Calculated properties

Calculations on H2O* → OH* + H* on Si-terminated IrSi(011) (b < a < c) with 15.3 Si nm⁻² preadsorbed (slab cell with a surface area of 1.57 nm²) with harmonic transition-state theory on r2SCAN+rVV10//rev-vdW-DF2 (remark: the same calculation in rev-vdW-DF2 missed its lab check on clean surfaces' barriers; the layer is metastable) yield a log10 of the reactive sticking probability at 300 °C of 0.0.

With DD-RSH-CAM, we obtain for a silver substitutional on gallium in monoclinic ordered Ga0.125Al0.875N [Cm, #8] (chemically ordered alloy) a full width at half maximum of the emission band at 300 K for electron capture at charge -1 of 0.55 eV.

With r2SCAN+rVV10 on rev-vdW-DF2 geometries, we obtain for an ordered monolayer of the phosphonic acid C18H39O3P (R-PO(OH)2 → RPO3* + H2, R = octadecyl) on bare Ni(111) (3.21 molecules per nm², 1 per cell) (remark: not checked against measurements; uncertain by about 0.2 μB) an adsorption-induced change in the spin magnetic moment of the ferromagnetic slab of 0.4 μB per molecule.

Calculations on interstitial hydrogen in amorphous indium silicon oxide (In:Si = 14:1) (independent structural model 2 with 152 atoms) with r2SCAN meta-GGA (remark: a learned potential made the glass; not checked against measurements; the RPA puts such levels lower in energy) yield a level depth E_C − ε(+1/-1) with each charge at its own most stable site (charge -1 limited to the hydride form) of -1.43 eV.

With rev-vdW-DF2, we obtain for bond cleavage in HCHO* yielding HCO* + H* on ε-TaN(10-11) terminated by N atoms (remark: this method missed its lab check) an activation energy from the adsorbed reactant of 0.63 eV and an E_TS − E(gas-phase reactant) of -2.57 eV.

With r2SCAN ΔSCF on r2SCAN+rVV10 geometries, we obtain for an Al atom (in C2H6Al; bonded to 2 C, and to 2 As of the surface) of the adsorbed product of the step AlMe3 → AlMe2* + Me* on bare InAs(110) (coverage 0.64 per nm²) (remark: its lab check passed, but had no case like this; its calibration, in a metal, may not carry over; the product may have lower forms) an Al 2p3/2 binding energy (referenced to the vacuum level of the adsorbate-free surface, calibrated to one measured line) of 77.87 eV.

Calculations on an O atom (bonded to 3 Ga; 3.19 Å from the defect) at interstitial H (charge +1; as a hydroxyl; nearest metals Ga at 2.5 Å, Ga at 2.5 Å, Ga at 2.6 Å, Ga at 2.8 Å and Ga at 2.8 Å) in amorphous Ga2O3 with HSE06 on r2SCAN geometries (remark: such values missed their lab check; a learned potential made the glass) yield a ¹⁷O quadrupole coupling constant (C_Q) of 4.30 MHz.

Calculations on Ir(C2H4)2–acac bond cleavage in Ir(C2H4)2(acac)*, leaving Ir(C2H4)2* and acac*, on Ir(100) (acac: acetylacetonate) with rev-vdW-DF2 (remark: it probably has a faster way to split; DFT didn't follow the whole path) yield a d(Ir–O) at the transition state for the bond being cleaved of 2.42 angstrom, a magnitude of the imaginary frequency at the transition state in the rigid-slab approximation of 72 cm-1, a Bader charge on the adsorbate in the transition state (net) of -0.33 e and a ZPE correction to the forward barrier of -0.06 eV.

Calculations on adsorbed CH3CHCHC(CH3)O on Al/Ru-terminated RuAl(110) with rev-vdW-DF2 yield a smallest bond length between C of the adsorbate and Ru of the surface of 2.14 angstrom, a smallest bond length between O of the adsorbate and Al of the surface of 1.94 angstrom, a smallest bond length between O of the adsorbate and Ru of the surface of 2.22 angstrom, a maximum C-C bond length within the adsorbate of 1.51 angstrom and a C-O bond length of the adsorbed species of 1.38 angstrom.

With B3LYP-D4/C-PCM, we obtain for the wet-etch step in which H3PO4 in water breaks the Si-N bond of the SiBN cluster model SiF3-NHBH2 (microsolvated by 3 extra waters, 1 mol/L etchant, associative route) (remark: this method missed its lab check; ωB97M-V's Si-N barriers are far below those from measured etch rates) a ΔG at 25 °C from the lower to the upper of the two points defining the ωB97M-V barrier of 51.1 kJ/mol.

Calculations on B on Ga's site next to Li on Ga's site in wurtzite GaN [P63mc] (net spin 1 μB at charge +1 and 0 μB at charge 0, in a metastable form at charge 0) with DD-r2SCAN (remark: the same atoms are lower as another defect; from an extrapolated curve; such barriers missed their lab check, and real ones can be far lower) yield a classical barrier for hole capture at charge state 0 (configuration-coordinate diagram) of 0.08 eV.

With rev-vdW-DF2, we obtain for SiH4(ads) on NbSi2(10-12) with Si termination and a precoverage of 13.7 Si/nm² (slab cell with a surface area of 1.53 nm²) (remark: this method missed its lab check on clean surfaces; an adsorbed state may be short-lived; the layer has a lower arrangement that the search missed; it binds differently on the clean surface) a change in adsorption energy relative to the clean surface (positive = weaker binding) of 0.56 eV.

Calculations on a superlattice built from repeated rutile TiO2/HfO2 (100) bilayers (superlattice of 7 and 1 alternating cation planes, stress-free, P2, ideal rutile axes, clamped single domain at 0 K) with DFT (PBEsol) (remark: the same calculation in r2SCAN+rVV10 missed its lab check; the rutile cell can't hold a distortion that may lower it; functionals disagree on whether it's polar; the cell is polar, so this may be a frozen ferroelectric's response; undoped rutile TiO2 comes out much too soft) yield a finite-field dielectric constant along the stacking direction between ±1 MV/cm of 120, an out-of-plane ΔP at E = 1 MV/cm of 10.52 μC cm⁻² and a capacitive energy density with an electric field of 1 MV/cm across the layers of 5.34 J/cm³.

Calculations on initially clean m-WO3(001) with an adsorbed HF density of 0.9 × 10¹⁴ cm⁻² (1.08 nm² slab cell) with r2SCAN+rVV10 yield a shift of the vacuum level from the unmodified surface, relative to the potential deep in the slab of 0.00 eV.

With transition-state theory on r2SCAN+rVV10, we obtain for the etch step (*O)3Si(OH) + HF(g) + HF(g) → (*O)2SiF(OH) + *OH + HF(g) (HF breaking the Si-O back bond, with a second HF as the proton's relay) on α-quartz SiO2 (10-10) slab, vicinal silanol coverage 7.6 nm⁻² (A_cell = 1.31 nm²) (remark: this method missed its lab check on barriers; the products lie above the transition state) a base-10 logarithm of the first-order rate constant in s⁻¹ for reaction of the adsorbed reactant at 25 °C of -16.8, a base-10 logarithm of the first-order rate constant in s⁻¹ for reaction of the adsorbed reactant at 250 °C of -4.6 and a base-10 logarithm of the first-order rate constant in s⁻¹ for reaction of the adsorbed reactant at 600 °C of 1.8.

With transition-state theory with Eckart tunneling on ωB97M-V//ωB97X-D3(BJ), we obtain for the gas-phase abstraction MoH2Cp2 + F → MoHCp2 + HF (remark: not checked against measurements; in ωB97M-V at 300 °C it's limited by collisions, so only an upper bound; overstated, as the saddle lies below the reactants) a log10 rate constant (cm3 molecule-1 s-1, 100 °C, high-P limit) of -9.3, a log10 rate constant (cm3 molecule-1 s-1, 200 °C, high-P limit) of -9.2, a log10 rate constant (cm3 molecule-1 s-1, 300 °C, high-P limit) of -9.2 and a log10 rate constant (cm3 molecule-1 s-1, 400 °C, high-P limit) of -9.1.